Simulation summary

According to BEEF-vdW on rescaled rev-vdW-DF2 geometries, Pt substituting for one W atom at a depth of 3.1 Å in W(100) (remark: the same calculation in rev-vdW-DF2 missed its lab check on pure metals) has a substitution energy of Pt for W relative to bulk Pt and bulk W of 1.14 eV and a solute segregation energy (zero at the corresponding site 4.6 Å deep, negative where this site is more stable) of 0.28 eV. At the rev-vdW-DF2 level, I in place of one Al atom 1.1 Å below the Al-terminated Al3Ti(110) surface (I relaxes off the site) (remark: this method missed its lab check on pure metals) shows an E_f(I_Al) vs. HI(g) − 0.5 H₂(g) and solid Al of 0.32 eV and a solute segregation energy (zero at the corresponding site 4.0 Å deep, negative where this site is more stable) of -1.73 eV. At the PBEsol on r2SCAN geometries level, Cu_Ta substitutional defect in amorphous Ta₄₀W₃₅Si₂₅ (averaged over the different sites) (remark: not checked against measurements; a learned potential made the glass; only 2 sites gave a value) shows a site-substitution energy against elemental bulk Cu and Ta of 1.00 eV. According to r2SCAN+rVV10 on rescaled rev-vdW-DF2 geometries, a substitutional Ge atom in the top layer of Rh(110) (remark: the same calculation in rev-vdW-DF2 missed its lab check on pure metals) has a substitution energy of Ge for Rh relative to bulk Ge and bulk Rh of -2.21 eV and a solute segregation energy (zero at the corresponding site 5.2 Å deep, negative where this site is more stable) of -1.33 eV. At the RPBE on rescaled rev-vdW-DF2 geometries level, Cl substituting for one Cu atom at a depth of 3.6 Å in Cu(100) (remark: the same calculation in rev-vdW-DF2 missed its lab check on pure metals) shows an E_f(Cl_Cu) vs. HCl(g) − 0.5 H₂(g) and solid Cu of 2.70 eV and a solute segregation energy (zero at the corresponding site 5.4 Å deep, negative where this site is more stable) of 0.11 eV. At the BEEF-vdW on rescaled rev-vdW-DF2 geometries level, the Si-terminated tetragonal MoSi₂(112) surface with one Si atom at 0.5 Å depth replaced by Pt (remark: the same calculation in rev-vdW-DF2 missed its lab check on pure metals) shows a substitution energy of Pt for Si relative to bulk Pt and bulk Si of -0.31 eV and a solute segregation energy (zero at the corresponding site 4.4 Å deep, negative where this site is more stable) of -2.56 eV. According to rev-vdW-DF2, Cl in place of one Si atom 5.4 Å below the Si-terminated C49-TiSi2(021) surface (axes a < c < b) (remark: this method missed its lab check on pure metals; the real surface would probably be partly covered by its own adatoms) has an E_f(Cl_Si) vs. HCl(g) − 0.5 H₂(g) and solid Si of 2.55 eV. At the rev-vdW-DF2 level, Sc in place of one Si atom 0.3 Å below the Ni/Si-terminated NiSi(111) surface (axes b < a < c) (remark: this method missed its lab check on pure metals) shows a substitution energy of Sc for Si relative to bulk Sc and bulk Si of -1.00 eV and a solute segregation energy (zero at the corresponding site 4.9 Å deep, negative where this site is more stable) of -1.05 eV. According to r2SCAN+rVV10 on rescaled rev-vdW-DF2 geometries, the Ag_Ir defect 0.8 Å beneath the Si-terminated (011) surface of IrSi (b < a < c setting) (remark: the same calculation in rev-vdW-DF2 missed its lab check on pure metals) has a substitution energy of Ag for Ir relative to bulk Ag and bulk Ir of 0.96 eV and a solute segregation energy (zero at the corresponding site 3.5 Å deep, negative where this site is more stable) of -0.54 eV. According to r2SCAN+rVV10 on rescaled rev-vdW-DF2 geometries, Al substituting for one Mo atom at a depth of 4.6 Å in Mo(100) (remark: the same calculation in rev-vdW-DF2 missed its lab check on pure metals) has a substitution energy of Al for Mo relative to bulk Al and bulk Mo of -0.16 eV. According to r2SCAN, Na on Ta's site in amorphous Ta50Si20N30 (mean over sites) (remark: not checked against measurements; a learned potential made the glass) has a site-substitution energy against elemental bulk Na and Ta of 1.72 eV. At the RPBE on rescaled rev-vdW-DF2 geometries level, C in place of one Co atom 1.9 Å below the ferromagnetic Co(0001) surface (C relaxes off the site) (remark: the same calculation in rev-vdW-DF2 missed its lab check on pure metals) shows a substitution energy E_sub with μ_C = E(CH₄) − 2 E(H₂) in the gas phase and μ_Co from FM bulk Co of 3.84 eV and a solute segregation energy (zero at the corresponding site 4.0 Å deep, negative where this site is more stable) of 0.06 eV. According to RPBE on rescaled rev-vdW-DF2 geometries, As_Al in Al₃Sc(111) (top surface layer, Al/Sc-terminated) (remark: the same calculation in rev-vdW-DF2 missed its lab check on pure metals; run without spin, though it may be magnetic) has a substitution energy of As for Al (As referenced to gas-phase AsH₃ minus 3/2 H₂, Al to solid Al) of -1.25 eV and a solute segregation energy (zero at the corresponding site 4.9 Å deep, negative where this site is more stable) of -0.92 eV. According to r2SCAN+rVV10 on rescaled rev-vdW-DF2 geometries, one tungsten atom incorporated in MnP-type RhSi at the rhodium lattice site 3.3 Å below the (011) surface terminated by silicon (b < a < c setting) (remark: the same calculation in rev-vdW-DF2 missed its lab check on pure metals) has a substitution energy of W for Rh relative to bulk W and bulk Rh of 2.61 eV. At the r2SCAN+rVV10 on rescaled rev-vdW-DF2 geometries level, the Al-terminated θ-CuAl₂(001) surface with one Al atom at 2.3 Å depth replaced by Hf (remark: the same calculation in rev-vdW-DF2 missed its lab check on pure metals) shows a substitution energy of Hf for Al relative to bulk Hf and bulk Al of -0.26 eV and a solute segregation energy (zero at the corresponding site 4.7 Å deep, negative where this site is more stable) of 0.14 eV. According to BEEF-vdW on rescaled rev-vdW-DF2 geometries, Pt placed in a single Ti vacancy 4.2 Å below the γ-TiAl(110) surface with Al termination (4-atom cell indexing) (remark: the same calculation in rev-vdW-DF2 missed its lab check on pure metals) has a substitution energy of Pt for Ti relative to bulk Pt and bulk Ti of -0.77 eV. According to PBEsol on r2SCAN geometries, Ru_W substitutional defect in amorphous Ta₄₀W₃₅Si₂₅ (averaged over the different sites) (remark: not checked against measurements; a learned potential made the glass; only 2 sites gave a value) has a site-substitution energy against elemental bulk Ru and W of -0.77 eV. At the BEEF-vdW on rescaled rev-vdW-DF2 geometries level, C-substituted RuAl(100) (Al-terminated, one Al → C, site depth 5.8 Å) (off-site relaxation of C) (remark: the same calculation in rev-vdW-DF2 missed its lab check on pure metals) shows a reaction energy for C substitution on the Al site, consuming CH₄(g) and producing 2 H₂(g) and Al(s) of 5.01 eV. At the BEEF-vdW on rescaled rev-vdW-DF2 geometries level, the S_Ta defect 4.2 Å beneath the Si-terminated (10-12) surface of TaSi₂ (off-site relaxation of S) (remark: the same calculation in rev-vdW-DF2 missed its lab check on pure metals) shows a substitution energy of S for Ta (S referenced to gas-phase H₂S minus H₂, Ta to solid Ta) of 4.29 eV. According to BEEF-vdW on rescaled rev-vdW-DF2 geometries, substitutional Al at the Ti site 0.2 Å below the Si/Ti-terminated Ti₅Si₃(0001) surface (remark: the same calculation in rev-vdW-DF2 missed its lab check on pure metals) has a substitution energy of Al for Ti relative to bulk Al and bulk Ti of 0.16 eV. At the r2SCAN level, Cu_W substitutional defect in amorphous W₂N (averaged over the different sites) (remark: not checked against measurements; a learned potential made the glass) shows a site-substitution energy against elemental bulk Cu and W of 0.37 eV. According to r2SCAN+rVV10 on rescaled rev-vdW-DF2 geometries, Sn in place of one Ir atom 1.8 Å below the Ir(100) surface (remark: the same calculation in rev-vdW-DF2 missed its lab check on pure metals; the real surface reconstructs, unlike this one) has an impurity formation energy E_form for Sn in place of Ir, relative to the elemental solids α-Sn and Ir of 0.54 eV and a solute segregation energy (zero at the corresponding site 3.8 Å deep, negative where this site is more stable) of 0.01 eV. At the r2SCAN+rVV10 on rescaled rev-vdW-DF2 geometries level, Al in place of one Rh atom 0.2 Å below the Al/Rh-terminated RhAl(110) surface (remark: the same calculation in rev-vdW-DF2 missed its lab check on pure metals) shows a substitution energy of Al for Rh relative to bulk Al and bulk Rh of 1.05 eV. At the rev-vdW-DF2 level, Ru in place of one Nb atom 3.3 Å below the Si-terminated NbSi2(10-12) surface (remark: this method missed its lab check on pure metals) shows a substitution energy of Ru for Nb relative to bulk Ru and bulk Nb of 0.52 eV and a solute segregation energy (zero at the corresponding site 4.1 Å deep, negative where this site is more stable) of -0.23 eV.